The reaction O-[C3H9Si]* + Ta(NMe2)5 → O-Ta(NMe2)4* + [C3H9Si]NMe2 (Ta(NMe2)5 = pentakis(dimethylamido)tantalum) at a full inhibitor layer of (dimethylamino)trimethylsilane (bound by SiMe3(NMe2) + H* → SiC3H9* + C2H7N; 0.7 per nm²) on SiOCH, modeled as methylated amorphous SiO2 with 2.8 Si-CH3 and 1.4 OH per nm² (1.45 nm² cell) was studied in ωB97M-V//r2SCAN+rVV10 (remark: not checked against measurements; a higher saddle may lie on the way; from a constrained structure, not a true saddle; one patch of a glass that a learned potential made; the slab may have a lower form), where its transition-state energy (relative to the separated reactants) equals 1.61 eV and its activation barrier (from the adsorbed state) equals 2.54 eV.